Calculations on the band of the N-H stretch of weakly hydrogen-bonded NH bonded to two Si (2 modes per cell) at the reacting site after the step N-H* + N-Hf(NH2)3* → (N)2Hf(NH2)2* + NH3 (earlier: HfCl4 binds at N-H and loses Cl as HCl, then NH3 replaces the grafted group's Cl with NH2, releasing HCl (three times)) on β-Si3N4(0001) with 6.0 NH2 and 6.0 NH per nm² (1.5 nm² cell) with r2SCAN+rVV10 (remark: not checked against measurements; the product may have lower forms) yield an integrated IR absorption intensity per cell, polarised along the surface normal of 26 km/mol. Calculations on the band of the O-H stretch of OH bonded to Hf and Si (one mode per cell) at the reacting site before the step Hf-O-H* + TiCl4 → Hf-O-TiCl3* + HCl (earlier: HfCl4 binds at O-H and loses Cl as HCl, then H2O replaces the grafted group's Cl with OH, releasing HCl (three times)) on Q³ α-cristobalite SiO₂(101) surface (4.9 SiOH nm⁻²) (A_cell = 1.6 nm²) with DFT-PBEsol (remark: not checked against measurements; rough, from few k-points) yield an in-plane infrared intensity I_x + I_y per cell of 170 km/mol. With DFT-PBEsol, we obtain for the band of the symmetric Ge-H stretch of GeH3 bonded to Si (one mode per cell) at the reacting site after the step Ge2H6(g) → GeH3* + GeH3* (at the two atoms of one dimer (bare Si and bare Sn)) on Si(001)-(2×1) slab with the remaining surface sites passivated by hydrogen (A_cell = 2.4 nm²) (remark: not checked against measurements; the product may have lower forms; rough, from few k-points) an in-plane infrared intensity I_x + I_y per cell of 73 km/mol. With rev-vdW-DF2, we obtain for the band of the C-C stretch of CH3 bonded to C (one mode per cell) at the reacting site after the step O-H* + ZnEt2 → O-ZnEt* + C2H6 on amorphous InGaZnO₄ with a surface OH density of 6.9 nm⁻² (A_cell = 1.2 nm²) (remark: not checked against measurements; one small patch, and a learned potential made the glass; the product may have lower forms) an integrated IR absorption intensity per cell, polarised along the surface normal of 0.0 km/mol.